Q: What does HSE06 on r²SCAN geometries give for an O atom (bonded to 2 Ga and 1 Zn; 3.77 Å from the defect) at an O vacancy (charge +2; the missing O was bonded to 1 Ga and 3 Zn; nearest metals Ga at 2.1 Å, Zn at 2.2 Å, Zn at 2.2 Å, Zn at 2.2 Å and Ga at 3.0 Å) in amorphous Ga-Zn-O with Ga:Zn = 1:1 (remark: such values missed their lab check; a learned potential made the glass; includes a lasting rearrangement of the glass; the sign means little, as η is near 1)?
A: The ¹⁷O NMR quadrupolar coupling parameter C_Q is 5.78 MHz.

Task: estimate the r²SCAN+rVV10 result for GaN (wurtzite), Li content 12.5% and P content 12.5% of cation sites (zero external stress, random alloy modelled by one Ga36Li6P6N48 SQS).
Answer: mean Z*⊥(N), perpendicular to c -2.54 e and Z*33(N), mean, with axis 3 along c -2.63 e

Q: What does DFT-r2SCAN give for an ordered alloy with As on 1 of 32 Si sites in silicon (Fd-3m, #227) (neutral Si31As supercell, space group I-43m, (111)[11-2] shear, all other stress components relaxed)?
A: The strain normal to the shear plane at 21% shear strain is 0.5 %, the strain normal to the shear plane at 24.5% shear strain is 0.2 %, the strain normal to the shear plane at 28% shear strain is -0.1 %, the strain normal to the shear plane at 31.5% shear strain is -0.4 %, the strain normal to the shear plane at 35% shear strain is -0.8 % and the strain normal to the shear plane at 38.5% shear strain is -1.3 %.

Task: estimate the DFT-PBEsol result for the band of the bend of NH bonded to Hf and Si (mixed with the symmetric N-C stretch of CH3 bonded to N; one mode per cell) at the reacting site after the step N-H* + Hf(NMe2)4 → N-Hf(NMe2)3* + HNMe2 on β-Si3N4(0001) surface terminated with 6.0 NH2 and 6.0 NH per nm² (cell area 1.5 nm²) (remark: not checked against measurements; the product may have lower forms).
Answer: infrared band strength per cell for out-of-plane polarisation 140 km/mol

Task: estimate the DFT-r2SCAN result for tetragonal MoSi2(110)/TiN(111) CSL heterointerface (Ti-terminated TiN) with interstitial H (one impurity atom per 0.71 nm², near-coincidence match of 4:9 surface cells, in-plane rotation 0.1°, misfit accommodated by straining TiN 0.9% and 0.6%) (remark: this method missed its lab check; an idealized interface, with no sites tried inside the TiN; the conductor would break within itself first).
Answer: Rice-Wang strengthening energy per solute atom (positive = strengthening, negative = embrittling), solute remaining on the MoSi2 surface -0.19 eV and change in ideal work of separation per unit area on solute segregation, solute remaining on the MoSi2 surface -0.04 J/m^2

Q: What does DFT-r2SCAN give for interstitial Pb in amorphous Al2O3 (charge state q = +4, lowest-energy site per supercell, averaged over supercells) (remark: a learned potential made the glass)?
A: The q_Bader(Pb) is 2.13 e and the spin moment of the whole cell (N↑ − N↓) is 0 μ_B.

Q: What does B2GP-PLYP-D3(BJ)//ωB97X-D3(BJ) give for gas-phase IO homolysis to O and I (remark: not checked against measurements)?
A: The bond dissociation energy D_0 is 2.03 eV.

Q: What does harmonic transition-state theory on r²SCAN+rVV10//rev-vdW-DF2 give for Mo(NH)Br3* decomposition to MoNBr3* + H* over Mo/N-terminated β-Mo2N(001) (remark: the same calculation in rev-vdW-DF2 missed its lab check on barriers)?
A: The log10 kb (s⁻¹ per site, unit coverages) at 300 °C is 2.6.

Q: What does r²SCAN-D4//ωB97X-D3(BJ) give for the gas-phase dissociative electron attachment e⁻ + Ti(allyl)Cl3 → Ti(allyl)Cl2⁻ + Cl (remark: not checked against measurements; a ground state's spin is unsure)?
A: The minimum energy thermochemically required for the reaction at 0 K is 2.38 eV.

Q: What does HSE06 + Boltzmann transport with a constant relaxation time give for LaNiSi (I41md, #109) (structure optimized with r2SCAN) (remark: the same calculation in r2SCAN missed its lab check on Hall coefficients for a constant mean free path; a component's sign depends on the scattering that is assumed)?
A: The ordinary RH at 295 K (H ∥ a, low-field limit, negative if electron-like) is 4.90 ×10⁻¹⁰ m³/C, the ordinary part of the weak-field Hall coefficient at 295 K for H//c (RH < 0 if electron-like) is 0.784 ×10⁻¹⁰ m³/C and the low-field ordinary Hall constant at 295 K, averaged over field directions (positive if hole-like) is 3.53 ×10⁻¹⁰ m³/C.

Task: estimate the DFT-r2SCAN result for an O atom (bonded to 3 In and 1 Ga; 2.77 Å from the defect) at an O vacancy holding one H (charge +1; as H on metal; the missing O was bonded to 2 Ga and 1 Zn; nearest metals Ga at 1.9 Å, Zn at 2.4 Å, Ga at 2.9 Å, Ga at 3.0 Å and In at 3.5 Å) in amorphous InGaZnO4 (remark: such values missed their lab check; a learned potential made the glass).
Answer: ¹⁷O NMR quadrupolar coupling parameter C_Q -2.63 MHz and quadrupolar asymmetry parameter ηQ 0.81

Task: estimate the PBE0-D3(BJ)//ωB97X-D3(BJ) result for the gas-phase dissociation NiCp(OH) → Ni(OH) + Cp (remark: not checked against measurements).
Answer: bond dissociation energy D_0 3.48 eV